Calculated properties

We ran HISS+SOC on Cs$_4$TlCl$_5$ in #79 and found that its theoretical energy gap is 5.19 eV.

We ran DD-RSH-CAM on B2Al2NP3 in C2 and found that its theoretical energy gap is 0.89 eV.